r2SCAN ΔSCF on r2SCAN+rVV10 geometries gives a surface Si atom (bonded to 3 Si, and to Cl of the adsorbate; 0.3 Å below the adsorbate-free surface's top heavy atom) beside the adsorbed product of the step MoO2Cl2 → MoO2Cl* + Cl* on pristine p(2×2)-reconstructed Si(100) with buckled dimers (adsorbate coverage of 0.85 per nm²) (remark: its lab check passed, but had no case like this; the product may have lower forms; less sure, as electrons probably drifted into a level that the hole pulls down) a Si 2p3/2 core ionization energy (relative to the vacuum level of the surface with no adsorbate, calibrated using one experimental peak) of 105.09 eV, a XPS chemical shift of Si 2p3/2 from the substrate component of 0.85 eV and a relaxation contribution to the Si 2p3/2 chemical shift with respect to the substrate peak of 0.20 eV. HSE06 ΔSCF on r2SCAN+rVV10 geometries gives a surface Si atom (bonded to 5 O; 2.0 Å below the adsorbate-free surface's top heavy atom) beside intact adsorbed BF3 on dried amorphous SiO2, with strained, exposed Si and 1.4 free OH per nm² (coverage 0.69 per nm²) (remark: its lab check passed, but had no case like this; one small patch, and a learned potential made the glass; the surface is metastable, as it has a lower form; at best metastable, as a reacted form is lower) a Si 2p3/2 core ionization energy (relative to the vacuum level of the surface with no adsorbate, calibrated using one experimental peak) of 109.89 eV and a XPS chemical shift of Si 2p3/2 from the substrate component of 1.04 eV.